Computed values

With r2SCAN+rVV10, we obtain for As1 Hg1 Sb1 in R3m a volume-normalized absorption cross section of a small nanosphere in water (400–700 nm) of 7.3 μm²/μm³ and a volume-normalized absorption cross section of a small nanosphere in water (700–1350 nm) of 1.9 μm²/μm³.
With DFT-r2SCAN, we obtain for Ag1 Ga2 In1 Sc4 in R$\bar{3}$m a real permittivity ε′ at 633 nm of 1.5 and an imaginary part of the relative permittivity at 633 nm of 20.
Calculations on Cd1 O6 Pb2 Pt1 in Cmmm with DFT-r2SCAN yield a mean atomic volume of 14.0 Å³ per atom.
Calculations on La4 Sb1 Te7 in P$\bar{4}$m2 with r2SCAN+rVV10 (remark: metallic, and in good metals electrons carry most of the heat) yield a Pugh's ductility index (B/G) of 1.92, a speed of longitudinal sound waves of 3.83 km/s, a speed of sound (transverse waves) of 2.13 km/s, an average speed of sound of 2.37 km/s, a θ$_{Debye}$ of 223 K and an amorphous limit of the lattice thermal conductivity of 0.45 W/(m K).